formula; case; theory; remark; result
scission of the Si-N bond of SiF3-NHSiH3 (a Si3N4 model cluster) by HF2⁻ in aqueous solution; explicit solvation by 4 further H2O, 1 mol dm⁻³ etchant, by an associative mechanism; ωB97M-V/C-PCM//B3LYP-D4; "this method missed its lab check; in ωB97M-V/SMD it lies below a neighboring minimum, so is no barrier from that side"; "ΔG‡(TS1) vs. separated reactants (Si–F formation + H transfer, 25 °C) 28.0 kJ/mol; ΔG(separated reactants → TS2) at 25 °C (H transfer) 2.1 kJ/mol; ΔG(isolated reactants → TS3) at 25 °C with the Si-O bond forming in TS3 -5.7 kJ/mol"
aqueous Al(OH)2(H2O)-OAl(OH)2(H2O) + HCl reaction (Al–O cleavage, Al2O3 cluster model); route starting with metal binding of the new group, in 1 M pre-associated etchant with 3 extra explicit solvent waters; LC-ωPBE-D3(BJ)/SMD//B3LYP-D4; "this method missed its lab check; includes the metal's uptake of water; the metal may hold too few waters; forms with a further bridge, which can be much lower, were left out"; "ΔG‡(TS1) vs. separated reactants (Al–Cl formation + H transfer, 25 °C) -31.6 kJ/mol; ΔG(separated reactants → intermediate) at 25 °C, with the bond still intact and a new ligand other than water on the metal -43.4 kJ/mol; G(product complex) − G(separated reactants) at 25 °C -24.8 kJ/mol"
aqueous-phase Si-N cleavage by HF + AcOH in Si(NH2)2(OH)-NHSiH3 (SiN cluster model); associative mechanism, 3 additional explicit waters, preformed etchant complex at 1 mol/L; r²SCAN-D4/SMD//B3LYP-D4; this method missed its lab check; "ΔG of TS1 for Si-F bond formation at 25 °C with respect to the separate reactants -5.3 kJ/mol; ΔG of the first intermediate (adduct) vs. separated reactants at 25 °C -61.3 kJ/mol; ΔG(isolated reactants → TS3) at 25 °C with the Si-O bond forming in TS3 -49.0 kJ/mol"
aqueous cleavage of the Si-O bond of Si(CH3)2-O in the ring Si(CH3)2O(SiH2O)3 (a cluster model of a low-k organosilicate) by HF; explicit solvation by 3 further H2O, 1 mol dm⁻³ etchant, by an associative mechanism; LC-ωPBE-D3(BJ)/SMD//B3LYP-D4; "this method missed its lab check; in ωB97M-V/SMD it lies below a neighboring minimum, so is no barrier from that side"; "Gibbs energy change at 25 °C on going from the separated reactants to transition state 1 (Si-F formation accompanied by 2 H transfers) 96.5 kJ/mol; Gibbs free energy ΔG at 25 °C of the second transition state, involving cleavage of the Si–O bond and 2 hydrogen transfers, referenced to infinitely separated reactants 88.5 kJ/mol"
breaking of the silicon–silicon bond in SiF3-Si(SiH3)(GeH3)2 (a molecular model of SiGe) by the OH⁻ ion in water; explicit solvation by 3 further H2O, 1 mol dm⁻³ etchant, by an associative mechanism; ωB97M-V/C-PCM//B3LYP-D4; "this method missed its lab check; no saddle was found, so a constrained structure stands in for it"; ΔG‡(TS1) vs. separated reactants (Si–O formation + H transfer, 25 °C) 44.5 kJ/mol
aqueous Y(OH)F(H2O)-OY(OH)2(H2O) + HF reaction (Y–O cleavage, Y2O3 cluster model); microsolvated by 3 extra waters, 1 mol/L etchant, metal binds the entering ligand first; r²SCAN-D4/SMD//B3LYP-D4; "this method missed its lab check; includes the metal's uptake of water; the metal may hold too few waters; forms with a further bridge, which can be much lower, were left out"; "ΔG of TS1 for Y-F bond formation at 25 °C with respect to the separate reactants -90.5 kJ/mol; ΔG(separated reactants → intermediate) at 25 °C, with the bond still intact and a new ligand other than water on the metal -127.7 kJ/mol; Gibbs energy at 25 °C of the second transition state, where the yttrium–oxygen bond breaks, referenced to infinitely separated reactants -98.4 kJ/mol"
aqueous cleavage of the Ge-Si bond of GeH2-Si on an edge of a ten-atom cage cut from silicon and capped with H, as on a (100) face, with Si elsewhere (a cluster model of SiGe) by water; direct mechanism in pure water, no adduct, 3 extra explicit H2O; LC-ωPBE-D3(BJ)/SMD//B3LYP-D4; "this method missed its lab check; no saddle was found, so a constrained structure stands in for it"; G(TS1) − G(separated reactants) for Ge-O formation and Ge-Si cleavage at 25 °C 193.9 kJ/mol
the aqueous oxidation of the Ge-Ge bond of Ge(OGeH3)3-GeH3 (a cluster model of germanium under its native oxide) by peracetic acid; 3 further explicit waters, etchant at 1 mol/L, multistep oxidation; r²SCAN-D4/SMD//B3LYP-D4; "this method missed its lab check; a structure keeps a stray imaginary mode; the vibrations don't confirm a saddle"; Gibbs energy change at 25 °C on going from the separated reactants to transition state 1 (Ge-O formation accompanied by 2 H transfers) 68.7 kJ/mol
the aqueous cleavage of the Si-H bond of SiH(SiH3)2-H (a cluster model of silicon) by water; 6 further explicit waters, in pure water, associative path; r²SCAN-D4/SMD//B3LYP-D4; "this method missed its lab check; in ωB97M-V/SMD it lies below a neighboring minimum, so is no barrier from that side"; Gibbs energy change at 25 °C on going from the separated reactants to transition state 1 (Si-O formation accompanied by 2 H transfers) 89.9 kJ/mol
aqueous-phase HF2⁻ + Ge(OGeH3)2(GeH3)-GeH3 step cleaving the Ge-Ge bond (cluster representation of germanium with native oxide); 3 extra explicit H2O, [etchant] = 1 M, direct route, no adduct; ωB97M-V/C-PCM//B3LYP-D4; "this method missed its lab check; no saddle was found, so a constrained structure stands in for it"; Gibbs free energy of the first transition state (Ge-F bond formation and Ge-Ge bond cleavage) relative to the separated reactants at 25 °C 114.9 kJ/mol
hydrolysis of Si-O in Si(OH)3-OH by water with H2SO4 assisting, in aqueous solution; associative mechanism, 3 additional explicit waters, preformed etchant complex at 1 mol/L; LC-ωPBE-D3(BJ)/SMD//B3LYP-D4; "this method missed its lab check; in ωB97M-V/SMD it lies below a neighboring minimum, so is no barrier from that side"; "ΔG‡(TS1) vs. separated reactants (Si–O formation + H transfer, 25 °C) 54.9 kJ/mol; ΔG(separated reactants → TS2) at 25 °C (H transfer) 54.5 kJ/mol"
H3O⁺-mediated Si–O bond hydrolysis in SiH2(GeH3)–OH (SiGe cluster model) in aqueous solution; explicit solvation by 3 further H2O, 1 mol dm⁻³ etchant, by an associative mechanism; r²SCAN-D4/SMD//B3LYP-D4; "this method missed its lab check; in ωB97M-V/SMD it lies below a neighboring minimum, so is no barrier from that side; probably too high, as the hydronium must stay beside the bond"; "ΔG‡(TS1) vs. separated reactants (Si–O formation + H transfer, 25 °C) 41.7 kJ/mol; free energy of the second transition state (Si–O bond breaking and hydrogen transfer) with respect to the isolated reactants at 25 °C 44.0 kJ/mol"
aqueous cleavage of the Si-Si bond of Si(OSiH3)(SiH3)(OH)-SiH3 (a cluster model of silicon with oxygen) by F⁻; explicit solvation by 3 further H2O, 1 mol dm⁻³ etchant, by an associative mechanism; LC-ωPBE-D3(BJ)/SMD//B3LYP-D4; "this method missed its lab check; no saddle was found, so a constrained structure stands in for it; in ωB97M-V/SMD it lies below a neighboring minimum, so is no barrier from that side"; ΔG of TS1 for Si-F bond formation at 25 °C with respect to the separate reactants 34.0 kJ/mol
rupture of the Si-O bond between SiF3 and OAl(OH)3 in the monoanionic Al silicate cluster by the OH⁻ anion in water; explicit solvation by 3 further H2O, 1 mol dm⁻³ etchant, by an associative mechanism; ωB97M-V/SMD//B3LYP-D4; "this method missed its lab check; in ωB97M-V/SMD it lies below a neighboring minimum, so is no barrier from that side; continuum solvation is poor at so high a charge; includes the metal's uptake of water; the metal may hold too few waters; forms with a further bridge, which can be much lower, were left out"; "ΔG of TS1 for Si-O bond formation at 25 °C with respect to the separate reactants 34.9 kJ/mol; Gibbs free energy of TS2 (2 H transfers) relative to the separated reactants at 25 °C 36.1 kJ/mol; free energy ΔG at 25 °C of transition state 5 (transfer of hydrogen) relative to the free reactants 4.8 kJ/mol"
Sn–O bond-breaking reaction of Sn(OH)3-OSn(OH)3 (SnO2 cluster model) in water with NH2OH as the O-nucleophile; microsolvated by 3 extra waters, 1 mol/L etchant, metal binds the entering ligand first; LC-ωPBE-D3(BJ)/SMD//B3LYP-D4; "this method missed its lab check; includes the metal's uptake of water; the metal may hold too few waters; forms with a further bridge, which can be much lower, were left out"; "ΔG‡(TS1) vs. separated reactants (Sn–O formation + H transfer, 25 °C) -77.3 kJ/mol; ΔG(separated reactants → intermediate) at 25 °C, with the bond still intact and a new ligand other than water on the metal -104.1 kJ/mol; Gibbs energy at 25 °C of the second transition state, where the tin–oxygen bond breaks, referenced to infinitely separated reactants -65.6 kJ/mol; G(product complex) − G(separated reactants) at 25 °C -66.2 kJ/mol"
the aqueous oxidation of the Ge-Ge bond of Ge(GeH3)2(OH)-GeH3 (a cluster model of germanium) by peracetic acid with HF; 3 further explicit waters, etchant at 1 mol/L, its parts already together, multistep oxidation; PBE0-D3(BJ)/SMD//B3LYP-D4; "this method missed its lab check; no saddle was found, so a constrained structure stands in for it"; ΔG‡(TS1) vs. separated reactants (Ge–O formation + H transfer, 25 °C) 52.8 kJ/mol